Simulation summary

Task: estimate the GGA-PBEsol result for a 2D sheet of Mo₃WS₄Te₄ (remark: doubtful: it includes the strain energy of another functional's geometry).
Answer: E_mix (reference: WSTe and MoSTe sheets of the same type) -1.944 meV/atom

Q: What does PET-OMAD-S (machine-learned potential) give for a 2D sheet of MoW₂S₃Te₃ (remark: doubtful: the cell and its end members may not have kept one structure)?
A: The E_mix (reference: WSTe and MoSTe sheets of the same type) is -2.150 meV/atom.

Task: estimate the GGA-PBE result for a sheet of MoW3S4Te4 (remark: doubtful: the cell and its end members may not have kept one structure).
Answer: E_mix (reference: WSTe and MoSTe sheets of the same type) -2.090 meV/atom